The point defect V_W in pentatungsten trisilicide (W₅Si₃) [I4/mcm] (site of multiplicity 16 and site symmetry m..) was studied in PBEsol + dilute-defect thermodynamics (remark: the same calculation in r2SCAN missed its lab check on diffusion in compounds), where its effective formation energy at 300 °C in the stoichiometric crystal equals 1.42 eV, its E_f^eff (300 °C, 0.2 at.% excess Si) equals 0.85 eV and its E_f^eff (300 °C, 0.2 at.% excess W) equals 1.64 eV.

Within PBEsol + transition-state theory with r2SCAN vibrations, the Al vacancy on Al-terminated θ-CuAl2(211) (unreconstructed surface, lowest-energy termination) (remark: the same calculation in r2SCAN missed its lab check on pure metals' adatoms; this ideal face wouldn't be stable in equilibrium) is found to have a log10 D of the defect itself, not weighted by its concentration, in cm²/s at 300 °C along [1̄11] of -5.6, a base-10 logarithm of the surface mass-transport coefficient δD in cm³ s⁻¹ in the [1̄11] direction at 100 °C, stoichiometric material of -21.5, a base-10 logarithm of the surface mass-transport coefficient δD in cm³ s⁻¹ in the [1̄11] direction at 300 °C, stoichiometric material of -17.3 and a base-10 logarithm of the surface mass-transport coefficient δD in cm³ s⁻¹ in the [1̄11] direction at 400 °C, stoichiometric material of -16.1.

Within transition-state theory on r2SCAN+rVV10, the reaction [C6H4N3]* + Hf(NMe2)4 → NMe2* + [C6H4N3]Hf(NMe2)3 (Hf(NMe2)4 = tetrakis(dimethylamido)hafnium) at a full inhibitor layer of benzotriazole (bound by benzotriazole + NH2* → C6H4N3* + NH3; 3.4 per nm²) on amorphous Si3N4 with 4.3 NH2 and 4.3 NH per nm² (1.16 nm² cell, gas at 10 Pa) (remark: not checked against measurements; from a constrained structure, not a true saddle; its edge-sharing tetrahedra may be unusually reactive; one patch of a glass that a learned potential made; the slab has a lower form; with estimated vibrations) is found to have an Arrhenius activation energy of the reaction from the adsorbed state at 250 °C of 3.18 eV, a log10 of the prefactor of the reaction from the adsorbed state in s⁻¹ at 250 °C of 8.6, a common logarithm of the forward reaction rate coefficient (per second, from the adsorbed state) at 250 °C of -22.1 and a log10 of the probability of reaction per gas-surface collision at 250 °C of -35.2.

Within transition-state theory on optB88-vdW//r2SCAN+rVV10, the reaction [C5H7O2]* + Ta(NMe2)5 → NMe2* + [C5H7O2]Ta(NMe2)4* (Ta(NMe2)5 = pentakis(dimethylamido)tantalum) at a full inhibitor layer of acetylacetone (enol) (bound by Hacac → C5H7O2* + ½ H2; 2.7 per nm²), less one molecule per cell, on pristine Cu(111) (in-plane cell area 1.48 nm², pressure of the gas 10 Pa) (remark: not checked against measurements; from a constrained structure, not a true saddle; with estimated vibrations) is found to have a common logarithm of the forward reaction rate coefficient (per second, from the adsorbed state) at 250 °C of 7.6.

An ordered monolayer of the phosphonic acid C11H26NO3P (R-PO(OH)2 → RPO3H* + H*, R = 11-aminoundecyl, H* on a surface anion) on adsorbate-free Cu₂O(111) was studied in optB88-vdW on rev-vdW-DF2 geometries (remark: not checked against measurements; a non-stoichiometric surface may be more stable; a small difference, which magnifies errors; at one density or more, not every molecule is bonded to the surface; at one density or more, protons moved, so the layer isn't quite the equation's product; at one density or more, includes a rearrangement of the surface), where its incremental reaction energy per added molecule (3.23 → 4.84 nm⁻², negative if exothermic) equals -3.1 eV.

Within PBEsol on r2SCAN geometries, Si on Hf's site (3.4 Å into the monoclinic HfO2(010) from the electrode's outer plane; nearest its centre are Si at 0.0 Å, O at 1.7 Å and O at 1.7 Å) in a stack of monoclinic HfO2(010) between TiN(001) electrodes with 7.5 more O per nm² (remark: atoms' shifts narrowly missed their lab check; one small model of the interface) is found to have an initial-state O 1s binding-energy shift caused by the defect (mean over 2 atoms 1.7 Å from the defect's centre, the 3rd highest in value of 3 sorts there) of 0.20 eV, a defect-induced chemical shift of the oxygen 1s binding energy (initial state, one atom, 2nd highest value among 3 environments at 1.7 Å from the defect centre) of 0.26 eV, a defect-induced O 1s XPS binding energy shift in the initial-state approximation for the one atom of the highest-valued of 3 types located 1.7 Å from the center of the defect of 0.86 eV, an initial-state contribution to the defect-induced O 1s binding-energy shift of an atom 1.8 Å from the defect's center of 0.32 eV, an initial-state contribution to the defect-induced O 1s binding-energy shift of an atom 3.0 Å from the defect's center of 0.02 eV and an initial-state contribution to the defect-induced Ti 2p binding-energy shift of an atom 3.0 Å from the defect's center of 0.05 eV.

A Ga atom (bonded to 4 O; 2.76 Å from the defect) at interstitial H (charge -1; as H on metal; nearest metals Ga at 1.8 Å, In at 2.0 Å, Ga at 2.8 Å, Ga at 3.0 Å and Ga at 3.2 Å) in amorphous multicomponent oxide with In, Ga and Zn cations in a mole ratio of 2:3:1 was studied in r2SCAN meta-GGA (remark: not checked against measurements; a learned potential made the glass; usually not the lowest form at this charge; without the cell's charged background, about 0.2 eV higher per unit of positive charge; with the core hole its sign may differ), where its initial-state Ga 1s core-level binding energy shift relative to the Ga average in the defect-free film equals -0.10 eV and its initial-state gallium 1s core-electron binding energy minus that of the same atom without the defect equals 0.04 eV.

The reaction iPrOH → OiPr* + H* (by O-H scission; iPrOH = isopropanol) on pristine W(110) (in-plane cell area 1.13 nm², pressure of the gas 10 Pa) was studied in transition-state theory on optB88-vdW//r2SCAN+rVV10 (remark: r2SCAN+rVV10 missed its lab check on sticking probabilities), where its log10 of the net rate per site in s⁻¹ at 150 °C, ignoring competing reactions equals 4.5, its log10 of the net rate per site in s⁻¹ at 250 °C, ignoring competing reactions equals 4.5, its log10 of the net rate per site in s⁻¹ at 350 °C, ignoring competing reactions equals 4.4 and its log10 of the net rate per site in s⁻¹ at 450 °C, ignoring competing reactions equals 4.4.

Within r2SCAN ΔSCF on r2SCAN+rVV10 geometries, a C atom (in C2H6N; bonded to 3 H and N; one of 2 alike) of reacted SiH(NMe2)3 (split into C4H13N2Si (on Si) and C2H6N (on Si)) on clean Si(100)-p(2×2) with buckled dimers (adsorbed at an areal density of 0.85/nm²) (remark: not checked against measurements; other products may be lower) is found to have a ΔE_B(C 1s) relative to gas-phase 3DMAS (C bound to 3 H and N) of -0.40 eV, an initial-state contribution to the C 1s core-level shift relative to C bonded to 3 H and N in gas-phase SiH(NMe2)3 of 1.31 eV and a final-state (screening) part of the C 1s shift (relative to C bonded to 3 H and N in gaseous SiH(NMe2)3) of -1.71 eV.

Within ωB97X-D3(BJ), gaseous TaF4(OtBu)⁺ (doublet, rearranged, cation of: (tert-butoxo)tetrafluorotantalum) is found to have a zero-point vibrational energy (ZPVE) of 3.496 eV.

Within B2GP-PLYP-D3(BJ)//ωB97X-D3(BJ), the gas-phase dissociative ionization e⁻ + GaMe3(NHMe2) → GaMe2(NHMe2) + CH3⁺ + 2 e⁻ (remark: not checked against measurements) is found to have a thermochemical threshold at 0 K of 13.10 eV.

Within r2SCAN ΔSCF on r2SCAN+rVV10 geometries, a C atom (bonded to 3 H and N; C-N 1.45 Å; one of 4 alike) of intact adsorbed HfCp(NMe2)3 on Ir(111), with a quarter layer of O in fcc hollows (2×2) (coverage 0.98 per nm²) (remark: not checked against measurements; the hole is probably overscreened in this small cell; a charge-transfer final state, so the main line may lie higher) is found to have a ΔBE(C 1s) vs. C bonded to 3 H and N in HfCp(NMe2)3(g) (adsorbate-free surface work function added) of 0.46 eV and a final-state (screening) part of the C 1s shift (relative to C bonded to 3 H and N in gaseous HfCp(NMe2)3, after adding the adsorbate-free surface's work function) of -1.19 eV.